Calculated properties

- Y4BiTe3 (R-3m, no. 166): r2SCAN+D4 elastic shear modulus 31 GPa, E 80 GPa
- AgHg2GaS4 (I-42m): r2SCAN+rVV10 elastic shear modulus 15 GPa, E 42 GPa